First-principles data

When the reaction GaMe3 → GaMe2* + Me* (GaMe3 = trimethylgallium) at a full inhibitor layer of aniline (bound by aniline → C6H6N* + ½ H2; 4.5 per nm²) on clean TiN (100) facet (1.78 nm² cell) is calculated with rev-vdW-DF2//r2SCAN+rVV10 (remark: not checked against measurements), the energy change of reaction from isolated reactants to adsorbed products is 1.52 eV.
When the reaction O-H* + MoCl5 → O-MoCl4* + HCl at a full inhibitor layer of (dimethylamino)trimethylsilane (bound by SiMe3(NMe2) + H* → SiC3H9* + C2H7N; 3.1 per nm²), less one molecule per cell, on monoclinic HfO2(-111) hydroxylated to 2.3 OH/nm² at terminal sites and 2.3 OH/nm² at bridging sites (1.31 nm² cell) is calculated with HSE06-D3(BJ)//r2SCAN+rVV10 (remark: not checked against measurements; the reference layer relaxed to a lower form), the overall reaction energy, separated reactants to separated products is -0.47 eV.
We ran transition-state theory on rev-vdW-DF2//r2SCAN+rVV10 on the reaction Ru(EtCp)2 → C14H17Ru* + H* (by C-H scission; Ru(EtCp)2 = bis(ethylcyclopentadienyl)ruthenium) at a full inhibitor layer of aniline (bound by aniline → C6H6N* + ½ H2; 3.9 per nm²) on clean Cu(100) (1.01 nm² cell, gas at 10 Pa) (remark: not checked against measurements; with estimated vibrations) and found that its log10 of the reverse rate constant in s⁻¹ at 250 °C is 9.5 and its log10 of the probability of reaction per gas-surface collision at 250 °C is -24.7.
When HfCl4 adsorbed on a full inhibitor layer of phenylphosphonic acid (bound by PhPO3H2 + OH* → PC6H6O3* + H2O; 3.4 per nm²) on OH-terminated amorphous SiO2 (4.1 OH nm⁻²) (1.45 nm² cell) is calculated with ωB97M-V//r2SCAN+rVV10 (remark: not checked against measurements; includes a rearrangement of the surface; one patch of a glass that a learned potential made; the slab has a lower form), the adsorption energy for molecular (undissociated) adsorption, negative if favourable is -1.82 eV.
When the reaction MoO2(acac)2 → C10H13MoO6* + H* (by C-H scission; MoO2(acac)2 = bis(acetylacetonato)dioxomolybdenum) at a full inhibitor layer of (dimethylamino)trimethylsilane (bound by SiMe3(NMe2) → SiC5H14N* + ½ H2; 2.0 per nm²), less one molecule per cell, on clean W(110) (1.48 nm² cell) is calculated with optB88-vdW//r2SCAN+rVV10 (remark: not checked against measurements), the apparent activation energy relative to the separated reactants is -4.39 eV, the activation energy from the adsorbed state is 0.31 eV, the ΔETS, inhibited minus uninhibited surface, each at its best site is 0.79 eV and the energy change of reaction from isolated reactants to adsorbed products is -5.20 eV.
We ran r2SCAN+rVV10 on the reaction Ru(tmm)(CO)3 → Ru(tmm)(CO)2* + CO* (Ru(tmm)(CO)3 = tricarbonyl(trimethylenemethane)ruthenium) at a full inhibitor layer of p-toluidine (bound by toluidine → C7H8N* + ½ H2; 1.9 per nm²), less one molecule per cell, on clean Ru(0001) (1.57 nm² cell) (remark: an unconfirmed saddle) and found that its transition-state Ru-C distance of the reacting pairs, shorter of the two is 2.42 Å, its longer reacting Ru–C bond distance at the saddle point is 3.45 Å and its saddle-point distance dTS between the reacting Ru atoms is 2.83 Å.
We ran optB88-vdW//r2SCAN+rVV10 on the reaction MoCl5 → MoCl4* + Cl* at a full inhibitor layer of pinacolborane (bound by HBpin → BC6H12O2* + ½ H2; 2.6 per nm²) on clean Mo(110) (1.54 nm² cell) (remark: not checked against measurements; other bonds change too) and found that its energy change of reaction from isolated reactants to adsorbed products is -3.78 eV.
When the reaction O-H* + MoO2Cl2 → O-MoO2Cl* + HCl at a full inhibitor layer of trimethoxy(propyl)silane (bound by Si(nPr)(OMe)3 + H* → SiC5H13O2* + CH4O; 2.0 per nm²) on a-WO3 surface (4.1 OH nm⁻²) representing the native oxide of tungsten (1.46 nm² cell, gas at 10 Pa) is calculated with transition-state theory on rev-vdW-DF2//r2SCAN+rVV10 (remark: not checked against measurements; a product has no bond to the surface, and might desorb; a surface atom is drawn up, over an unknown barrier; from a constrained structure, not a true saddle; one patch of a glass that a learned potential made; the separated products may be too high; with estimated vibrations), the log10 of the net rate per site in s⁻¹ at 250 °C, for this reaction in the absence of competing ones is -7.3, the log10 of the net rate per site in s⁻¹ at 400 °C, for this reaction in the absence of competing ones is -5.9 and the log10 of the net rate per site in s⁻¹ at 550 °C, for this reaction in the absence of competing ones is -4.9.
When the reaction [C6H5N]H* + CoCp(CO)2 → [C6H5N]Co(CO)2* + CpH (CoCp(CO)2 = dicarbonyl(cyclopentadienyl)cobalt) at a full inhibitor layer of aniline (bound by aniline → C6H6N* + ½ H2; 2.0 per nm²), less one molecule per cell, on clean Co(0001) (1.47 nm² cell) is calculated with optB88-vdW//r2SCAN+rVV10 (remark: not checked against measurements; other bonds change too), the apparent activation energy relative to the separated reactants is -1.49 eV, the activation energy from the adsorbed state is 1.18 eV and the energy change of reaction from isolated reactants to adsorbed products is -2.40 eV.